Simulation summary

At the r²SCAN+rVV10 level, the reaction Si-H* + Ge(NMe2)4 → Si-Ge(NMe2)3* + HNMe2 (ligand exchange on a hydrogen-ended surface) on 2×1-reconstructed Si(100) surface with each dimer atom capped by a single hydrogen atom (1.18 nm² cell) shows a new Ge-Si bond length in the product of 2.42 Å.